First-principles data

compound	space group	case	method	remark	result
In-Ga-Zn oxide (amorphous, 4:2:3 metal atomic ratio)	-	O atom (bonded to 2 In and 2 Zn; 2.93 Å from the defect) at an O vacancy (charge 0; the missing O was bonded to 2 In and 1 Zn; nearest metals In at 1.8 Å, Zn at 2.0 Å, In at 2.1 Å, In at 3.5 Å and Ga at 3.5 Å)	r2SCAN	such values missed their lab check; a learned potential made the glass	quadrupole coupling C_Q of ¹⁷O -1.60 MHz; field-gradient asymmetry η 0.21
rutile titanium dioxide	P4_2/mnm, no. 136	titanium-site vanadium, N↑ − N↓ equivalent to 0 μB at q = +1 and 1 μB at q = 0	HISS	depends on the cell's size; from an extrapolated curve; such barriers missed their lab check, and real ones can be far lower	classical capture barrier from the configuration-coordinate curves (electron capture at charge +1) 0.19 eV
amorphous indium-gallium oxide (1:2 In:Ga)	-	O atom (bonded to 3 In and 1 Ga; 3.86 Å from the defect) at interstitial H (charge -1; as a hydroxyl; nearest metals Ga at 2.4 Å, In at 2.6 Å, Ga at 2.7 Å, Ga at 2.8 Å and Ga at 3.1 Å)	HSE06 on r2SCAN geometries	such values missed their lab check; a learned potential made the glass; metals trap two of the electrons, and in HSE06 such forms are almost never as stable as charge +1; includes a lasting rearrangement of the glass	quadrupole coupling C_Q of ¹⁷O 3.35 MHz
bare In0.5Ga0.5As(110)	-	S atom (in F3S, which has no bond to the surface; bonded to 3 F) of reacted SF6 (split into F3S (with no bond to the surface), F (on In), F (on As) and F (on Ga)), coverage 0.69 per nm²	HSE06 ΔSCF on r2SCAN+rVV10 geometries	its lab check passed, but had no case like this; the alloy is an ordered stand-in; other products may be lower; less sure, as electrons probably drifted into a level that the hole pulls down; a charge-transfer final state, so the main line may lie higher; functionals disagree widely	core-level S 2p3/2 binding energy (from the vacuum level of the adsorbate-free surface, calibrated to one measured line) 175.13 eV
HZO	Pc, no. 7	Mg_Hf-Sr_Hf complex, polar orthorhombic phase, Hf and Zr in alternate (001) planes, charge -1, spin 1/2, about C1 symmetry, nucleus: O with 2 Zr at 2.11 to 2.22 Å, 1 Hf at 2.18 Å, 1 Mg at 2.24 Å and 1 O at 2.40 Å, 3.14 Å from the atom with the most spin	r2SCAN on HSE06 geometries	this charge is never the stable one; in a test radical the isotropic part was over 25% off the all-electron value	isotropic ¹⁷O hyperfine coupling a -22.8 MHz; axial ¹⁷O hyperfine coupling b (A∥ = a + 2b) -15.6 MHz
diffusion of Co along the (11-22)[1-100] symmetric tilt GB in hcp Ru	-	-	r2SCAN	this method missed its lab check	migration barrier of the pair of substitutional Co and a vacancy on Ru sites (along [1-100]) 1.90 eV; migration barrier of the pair of substitutional Co and a vacancy on Ru sites (along [11-2-3]) 1.25 eV; migration barrier of the Co interstitial or interstitialcy (along [1-100]) 2.79 eV; migration barrier of the Co interstitial or interstitialcy (along [11-2-3]) 2.50 eV
gallium nitride	-	Cd_Ga-Sc_Ga complex, charge 0, spin 1/2, about Cs symmetry, nucleus: Sc with 4 N at 2.04 to 2.07 Å, part of the defect, 5.2 Å from the atom with the most spin	DD-PBE0 on HSE06 geometries	transition-metal guests' couplings missed their lab check	isotropic ⁴⁵Sc hyperfine coupling a 7.20 MHz; axial ⁴⁵Sc hyperfine coupling b (A∥ = a + 2b) 2.04 MHz
In-Ga-Zn oxide (amorphous, 1:4:1 metal atomic ratio)	-	Zn atom (bonded to 4 O; 2.87 Å from the defect) at an O vacancy (charge +2; the missing O was bonded to 2 Ga and 2 Zn; nearest metals Ga at 2.0 Å, Zn at 2.4 Å, Ga at 2.8 Å, Zn at 2.9 Å and Zn at 3.3 Å)	r2SCAN	such values missed their lab check; a learned potential made the glass	quadrupole coupling C_Q of ⁶⁷Zn 20.1 MHz; field-gradient asymmetry η 0.87
the aqueous cleavage of the B-O bond of [B(OH)F2-OSiH3]⁻ (a cluster model of borosilicate glass) by HF with H3O⁺	-	3 further explicit waters, etchant at 1 mol/L, its parts already together, dissociative path	ωB97M-V/C-PCM//B3LYP-D4	this method missed its lab check	Gibbs energy barrier at 25 °C (largest rise from the reactants or any minimum reached first) 50.2 kJ/mol; log10 of the Eyring rate per bond in s⁻¹ (25 °C, 1 mol/L of preassociated etchant) 4.0
single Mg adatom on the Cu(111) surface	-	-	RPBE	the same calculation in r2SCAN+rVV10 missed its lab check on metal adatoms	adsorption energy from the free atom (negative if bound) -1.348 eV
hydroxylated β-Ga2O3(010) surface (5.8 terminal OH nm⁻², 5.8 bridging OH nm⁻²)	-	reaction O-H* + ZrCp(NMe2)3 → O-Zr(C5H5)(NMe2)2* + HNMe2 (first ligand exchange), 1.37 nm² supercell	HSE06-D3(BJ)//r2SCAN+rVV10	r2SCAN+rVV10 missed its lab check on barriers; a barrierless path may exist; a lower path may exist	activation barrier (from the adsorbed state) 0.27 eV; transition-state energy (relative to the separated reactants) -1.01 eV; reverse barrier (from the adsorbed products) 0.65 eV
the gas-phase oxidative addition WCp2 + H2S → WHCp2(SH)	-	-	ωB97M-V//ωB97X-D3(BJ)	this method missed its lab check on activation energies; part of the path wasn't followed, so the barrier may be higher; strong spin-orbit coupling is left out	activation enthalpy at 298 K (from separated reactants, triplet path) 37.7 kJ/mol
β-silicon nitride	-	O_i-O_i complex, N↑ − N↓ equivalent to 1 μB at q = -1 and 0 μB at q = -2	r2SCAN	such energies were too low in their lab check	vertical emission energy if radiative (electron capture at charge -1) 1.59 eV; vertical photoionization energy (hole release from charge -1) 3.39 eV
α-alumina	R-3c, no. 167	Y_Al-O_i complex, q = 0	r2SCAN	such values missed their lab check	initial-state O 1s binding-energy shift from the perfect crystal (one atom 2.9 Å from the defect's centre) -0.33 eV; initial-state O 1s binding-energy shift from the perfect crystal (mean over 2 atoms 3.2 Å from the defect's centre) -0.34 eV; initial-state O 1s binding-energy shift from the perfect crystal (one atom 3.3 Å from the defect's centre) -0.13 eV; initial-state O 1s binding-energy shift from the perfect crystal (one atom 3.4 Å from the defect's centre) 0.08 eV; initial-state O 1s binding-energy shift from the perfect crystal (one atom 3.7 Å from the defect's centre) -0.45 eV; initial-state O 1s binding-energy shift from the perfect crystal (one atom 3.9 Å from the defect's centre) -0.45 eV
InGaZnO4	P2/m	Rh on Ga's site, Ga and Zn ordered in rows, charge 0, spin 1, about Cs symmetry, nucleus: Ga with 5 O at 1.87 to 2.19 Å, 3.35 Å from the atom with the most spin, mean of 2 alike	DD-PBE0 on HSE06 geometries	the isotropic part lacks core polarization	isotropic ⁶⁹Ga hyperfine coupling a 20.8 MHz; axial ⁶⁹Ga hyperfine coupling b (A∥ = a + 2b) 1.62 MHz
second transition state in the aqueous oxidation of the Si-H bond of Si(OH)3-H by H2O2 with HCl	-	3 further explicit waters, etchant at 1 mol/L, its parts already together, multistep oxidation; at this point: H-O forms, Si-H breaks, O-O breaks and 2 H transfers	B3LYP-D4/C-PCM	-	Si-H distance (bond to the leaving group) 1.553 Å; magnitude of the imaginary frequency 572 cm-1
Pca21-phase HfO2 doped with 3.12% Al and 3.12% Y (cation-site basis) and containing 1.56% compensating O vacancies (O-site basis)	-	unstressed, one Hf30AlYO63 SQS, uniform polarization inversion, polar → tetragonal → reversed polar	r2SCAN+rVV10	the tetragonal structure is distorted	mean travel of the anions relative to the cations 0.523 Å; effective charge of an anion over its travel -1.94 e
Mo(C6H6)2(ads) → Mo(C6H6)(ads) + C6H6(ads) on Si-terminated MoSi2(112) (tetragonal phase) precovered with 6.1×10¹⁴ Cl atoms/cm²	-	supercell area of 1.65 nm²	harmonic transition-state theory on rev-vdW-DF2	this method missed its lab check on clean surfaces' barriers; the surface itself rearranges; includes a transfer of charge that depends on the cell, and is probably overstated; the barrier may be too high, as the path starts above the reactants' lowest state; the layer rearranges into a higher form than its reference, and a lower one may exist; the search may have missed a lower arrangement of the layer; may include a further rebuilding of the surface; only an estimate, as no saddle converged; may be too fast, as any rise to the separated fragments isn't counted	log10 of the forward rate constant in s⁻¹ (200 °C) -14.9; log10 of the forward rate constant in s⁻¹ (300 °C) -10.1; log10 of the forward rate constant in s⁻¹ (400 °C) -6.8
adsorbed HCOOH splitting into adsorbed HCO and OH on Rh(211) predosed with 1.7 (Cp) per nm²	-	supercell area of 1.78 nm²	optB88-vdW//rev-vdW-DF2	the same calculation in rev-vdW-DF2 missed its lab check on clean surfaces' barriers; the search may have missed a lower arrangement of the layer; any barrier to entering the layer is left out	energy of the transition state relative to the gas-phase reactant -0.42 eV
gas-phase reaction HfI4 + cyclo[OSiH2OSiH2OSiH2OSiH2] → Hf(OSiH2OSiH2OSiH2OSiH2I)I3	-	second reactant: a molecular model of a siloxane ring of four Si; surface modeled: silica	ωB97X-D3(BJ)	the new group bends back onto the metal, which a surface may not allow	Hirshfeld charge on the Hf in the product 0.53 e
Bi3SbTe6	R-3m, no. 166	Na_i, ordered alloy, under the most favorable growth conditions for the defect, Δμ_Na = -1.78 eV relative to the elemental phase	r2SCAN+rVV10 with HSE06 band edges + a hydrogenic model with r2SCAN's band mass	a lower state may be missing; not checked against measurements	formation energy with Fermi level at valence band top (charge 0) 0.95 eV
In-Ga-Zn oxide (amorphous, 1:2:1 metal atomic ratio)	-	In atom (bonded to 5 O at 1.99 to 2.30 Å), sample 8, generated by quenching, no defect introduced	LAK on r2SCAN geometries	such values missed their lab check, which had only other elements; a learned potential made the glass; the sign means little, as η is near 1	quadrupole coupling C_Q of ¹¹⁵In -300 MHz
clean GaN(10-10)	-	reaction NH3(g) → NH2* + H* (dissociative adsorption; NH2 goes to the B atom and H to the N atom) at two bonded surface atoms (bare B and bare N), 1.32 nm² cell	r2SCAN+rVV10	the adsorbed state is at another site	zero-point correction to the activation barrier (from the adsorbed state) -0.14 eV; zero-point correction to the adsorption energy before reaction 0.12 eV
germanium	-	P_Ge-V_Ge complex, N↑ − N↓ equivalent to 1 μB at q = -2 and 0 μB at q = -3	HSE06	less sure for a partly filled level; such energies were too low in their lab check	vertical emission energy if radiative (electron capture at charge -2) 0.14 eV; vertical photoionization energy (electron release from charge -3) 0.25 eV; vertical emission energy if radiative (hole capture at charge -3) 0.54 eV; vertical photoionization energy (hole release from charge -2) 0.65 eV
antipolar orthorhombic (Pbca) HfO2 with Se on 1.56% of the anion sites	-	Hf32O63Se periodic cell, no epitaxial constraint, relaxed lattice	HSE06 on r2SCAN+rVV10 geometries	not checked against measurements	highest filled level relative to the polar Pca21 phase's (aligned at the anions) -0.04 eV; lowest empty level relative to the polar Pca21 phase's (aligned at the anions) -0.19 eV
β-Ga2O3 (C2/m) with substitutional Mn_Ga at a concentration of 3.2×10²¹ cm⁻³ (8.33% of Ga sites)	-	dopants: neutral and periodic, site neighbors: 6 O, lattice: undoped r2SCAN, site symmetry: m, SOC: off	r2SCAN	not checked against measurements; another form is close in energy, and other methods may prefer it	calculated mean energy of the lowest majority-spin impurity band in the gap (above the valence band edge) 1.78 eV; calculated bottom of the lowest majority-spin impurity band in the gap (above the valence band edge) 1.60 eV; calculated top of the lowest majority-spin impurity band in the gap (above the valence band edge) 1.98 eV; filling of the lowest majority-spin impurity band in the gap 100 %; share on Mn of the lowest majority-spin impurity band in the gap 60 %; share on Mn's neighbors of the lowest majority-spin impurity band in the gap 33 %
gaseous SnCl2(OH)2	-	name: dichlorodihydroxotin	G0W0@ωB97X-D3(BJ)//ωB97X-D3(BJ)	not checked against measurements	binding energy of occupied level 8 (counted from the highest, with levels of like energy grouped) 17.0 eV; binding energy of occupied level 9 (counted from the highest, with levels of like energy grouped) 18.7 eV; binding energy of occupied level 10 (counted from the highest, with levels of like energy grouped) 25.5 eV; binding energy of occupied level 11 (counted from the highest, with levels of like energy grouped) 31.2 eV
zircon-type hafnium silicate	-	Ti_Hf, q = +1, S = 1/2, approximately C1 symmetry	PBEsol on HSE06 geometries	-	net spin on all the Hf atoms -0.02 electrons; net spin on all the O atoms 1.03 electrons; net spin on all the Si atoms -0.01 electrons; net spin on all the Ti atoms -0.01 electrons
clean InP(110) slab	-	etch step SF6(g) → 2 F (each on 1 In) + SF4 (near the surface, with no covalent bond to it) (SF6 breaking its S-F bond), 1.47 nm² supercell	r2SCAN+rVV10	not checked against measurements; a spin crossing wasn't calculated	activation barrier (from the adsorbed state) 0.96 eV; transition-state energy (relative to the separated reactants) 0.65 eV; overall barrier (largest rise from any state to a later one) 0.96 eV
elementary step cyclo[C(CH3)(SiH)CHCHCHCH]* → cyclo[C(CH3)(Si)CHCHCHCH]* + H* on ScSi(010) (Sc/Si termination, lattice parameters c < a < b)	-	-	optB88-vdW//rev-vdW-DF2	not checked against measurements	reaction energy (each species adsorbed separately) -0.15 eV
the reaction SiH2Cl2* → SiHCl2* + H* on Si-terminated NiSi2(111) precovered with 1.7 PF3 per nm²	-	1.15 nm² cell	r2SCAN+rVV10//rev-vdW-DF2	the same calculation in rev-vdW-DF2 missed its lab check on clean surfaces' barriers	energy of the transition state relative to the gas-phase reactant 0.16 eV; energy of the transition state less that on the clean surface, both relative to the gas -0.03 eV
the reaction Cu(dmap)2* → Cu(CH3N(CH3)CH2CH(CH2)O)(dmap)* + H* on Al-terminated θ-CuAl2(001) precovered with 21.9 Cu per nm²	-	1.83 nm² cell, dmap: 1-dimethylamino-2-propoxide	harmonic transition-state theory on RPBE//rev-vdW-DF2	the surface itself rearranges; a bond is so stretched that an adsorbate may be little more than its pieces; the layer has a lower arrangement that the search missed; the layer is metastable; may be too fast, as any rise to the separated fragments isn't counted	log10 of the forward rate constant in s⁻¹ (200 °C) -6.6; log10 of the forward rate constant in s⁻¹ (300 °C) -3.2; log10 of the forward rate constant in s⁻¹ (400 °C) -0.9